With r2SCAN+rVV10, we obtain for an unsupported (100) nanosheet comprising 6 cationic layers of orthorhombic Pca21-HfO$_{2}$ (polar axis ∥ c, biaxial strain ε = -3%, uncapped) (remark: not checked against measurements; the k-mesh can miss a band edge) an ionisation energy (mean of both faces) of 7.97 eV, an electron affinity (mean of both faces) of 3.52 eV and a theoretical band gap (counting any surface states) of 4.45 eV. With one-shot HSE06 on r2SCAN+rVV10 orbitals and geometries, we obtain for an unsupported 3-cation-layer ZrO$_{2}$ (111) slab cleaved from the monoclinic P21/c phase (in-plane lattice: relaxed, reference area: as cut, surfaces: bare) (remark: not checked against measurements; the k-mesh can miss a band edge) an ionisation energy (mean of both faces) of 7.96 eV, an electron affinity (mean of both faces) of 2.38 eV and a theoretical band gap (counting any surface states) of 5.58 eV. Calculations on a free-standing (001) film of 8 cation layers cut from antipolar orthorhombic (Pbca) Hf0.5Zr0.5O2 (indexed on a 10.0 × 5.2 × 5.1 Å cell, Hf and Zr in alternate planes, bare) with one-shot HSE06 on r2SCAN+rVV10 orbitals and geometries (remark: not checked against measurements; the k-mesh can miss a band edge) yield an ionisation energy (mean of both faces) of 7.84 eV, an electron affinity (mean of both faces) of 2.72 eV and a theoretical band gap (counting any surface states) of 5.13 eV.